DFT results

Within HSE06 + spin-orbit coupling, the Ga0.1875Al0.8125P/Al0.625Ga0.375As0.0625P0.9375 heterojunction on GaP(110) is found to have a conduction band offset Ec(Al0.625Ga0.375As0.0625P0.9375) − Ec(Al0.8125Ga0.1875P) of 0.107 eV, a valence band offset Ev(Al0.8125Ga0.1875P) − Ev(Al0.625Ga0.375As0.0625P0.9375) of -0.179 eV, a calculated Eg(Al0.8125Ga0.1875P) of 2.195 eV and a calculated Eg(Al0.625Ga0.375As0.0625P0.9375) of 2.123 eV.
a ZnSnAs2(100)/CdSnP2(100) stack, lattice match 2 was studied in r2SCAN+rVV10, where its reversible work per unit area to separate the interface into two free surfaces equals 1.70 J m-2, its d_min across the interface equals 2.39 Å and its interface dipole equals 0.01 eV.
Within HSE06, palladium impurity on the Ti site at the C49 TiSi2(131)/Si(111) interface (at a coverage of 1.3 × 10¹⁴ atoms cm⁻²) (remark: another sort of site lies lower; a nearly equal site gives another shift; an idealized interface; the same calculation in r2SCAN failed its lab check) is found to have an energy of the substitutional solute in the first atomic layer on the Si side, relative to the primary interface site of -0.32 eV, an E(X_Ti, first atomic layer of C49-TiSi2) − E(X, main interface site) of -0.02 eV and a site energy of the impurity at a bulk Ti lattice site in C49-TiSi2 with respect to the main interface site of 1.81 eV.
Within HSE06 + spin-orbit coupling, the AlSb0.5As0.5/In0.4375Al0.4375Ga0.125As heterojunction on InP(001) is found to have a conduction band offset Ec(In0.4375Al0.4375Ga0.125As) − Ec(AlAs0.5Sb0.5) of -0.476 eV, a valence band offset Ev(AlAs0.5Sb0.5) − Ev(In0.4375Al0.4375Ga0.125As) of 0.202 eV, a calculated Eg(AlAs0.5Sb0.5) of 1.566 eV and a calculated Eg(In0.4375Al0.4375Ga0.125As) of 1.293 eV.
Cu2ZnSnS4(100) grown on BaO(100) was studied in r2SCAN+rVV10 with HSE06 band edges, where its valence band offset Ev(Cu2ZnSnS4) − Ev(BaO) equals 0.43 eV and its conduction band offset Ec(Cu2ZnSnS4) − Ec(BaO) equals -1.47 eV.
Within r2SCAN+rVV10 with HSE06 band edges, a PtO2/SnSe2 van der Waals heterostructure is found to have a conduction band offset Ec(PtO2) − Ec(SnSe2) of 0.404 eV.
NiAl(110) on a Sn-ended SrSnO3(010) (orthorhombic perovskite type) substrate was studied in r2SCAN+rVV10 with HSE06 band edges, where its φBn equals 0.32 eV.
Within r2SCAN+rVV10, a Ca2Ge(011)/rhombohedral GeTe(11-20) stack is found to have a work per unit area to separate the interface into two free surfaces of 1.51 J m-2, a minimum atom–atom distance between film and substrate of 2.30 Å and an interface dipole of -2.08 eV.
a NiSi(111)/Xe(100) stack was studied in r2SCAN+rVV10, where its minimum atom–atom distance between film and substrate equals 2.78 Å and its interface dipole equals 0.60 eV.
Within HSE06 + spin-orbit coupling, Zn0.75Mg0.25Se0.1875Te0.8125/In0.0625Ga0.9375P0.1875Sb0.8125 on InAs(110) is found to have a valence band offset Ev(Zn0.75Mg0.25Se0.1875Te0.8125) − Ev(In0.0625Ga0.9375P0.1875Sb0.8125) of -0.993 eV, a calculated Eg(Zn0.75Mg0.25Se0.1875Te0.8125) of 2.015 eV and a calculated Eg(In0.0625Ga0.9375P0.1875Sb0.8125) of 0.418 eV.
Within a dielectric-dependent hybrid + spin-orbit coupling, the β-Al1.5In0.25Ga0.25O3/β-Ga0.75Al1.25O3 heterojunction on β-Al1.5In0.25Ga0.25O3(001) (remark: this method failed a lab check: barrier for holes) is found to have a valence band offset Ev(β-Al1.5In0.25Ga0.25O3) − Ev(β-Ga0.75Al1.25O3) of -0.051 eV.
Within r2SCAN+rVV10 with HSE06 band edges, Pnma LaGaO3(110) on C2/c Nb2O5(100) is found to have a valence band offset Ev(LaGaO3) − Ev(Nb2O5) of -0.33 eV and a conduction band offset Ec(LaGaO3) − Ec(Nb2O5) of 1.07 eV.